Simulation summary

PdCu3 [P63/mmc] by HSE06 -> calculated band gap 0.0 eV [measured: PdCu3 (Fm-3m): band gap = 0 eV (a metal, no gap)]
monoclinic ordered InSbTe$_{1.5}$Se$_{1.5}$ [Pm, no. 6] by HISS (remark: doubtful) -> hole mass (harmonic mean over directions) 0.338 m_e
MnFe2Si [Fm-3m] by PBEsol+DMFT -> calculated band gap 0.0 eV
orthorhombic Cr$_2$TaN [Cmmm, no. 65] by HSE06 -> energy of formation 0.2 eV per atom
tetragonal VNO [I4$_1$md, no. 109] by r2SCAN -> calculated smallest direct gap 0.814 eV
orthorhombic ordered Ga$_{0.8}$Al$_{0.2}$P$_{0.8}$As$_{0.2}$ [Imm2, no. 44], +0.8% biaxial strain in the (010) plane by PBEsol -> volume 21 Å³ per atom
AuScS2 [R-3m] by PBEsol -> energy of formation -1.2 eV per atom
rhombohedral NbLiSe$_3$ [R3c, no. 161] by PBEsol+DMFT -> largest lasting moment of a d shell in the paramagnet 0.000 μB, largest instantaneous moment of a d shell 1.674 μB